gas-phase reaction Cu2(Me-amd)2 → 2 Cu(Me-amd), Me-amd: N,N'-dimethylacetamidinate / r²SCAN-D4//PBE0-D3(BJ) (remark: not checked against measurements) / enthalpy of dissociation at 298 K: 461.8 kJ mol⁻¹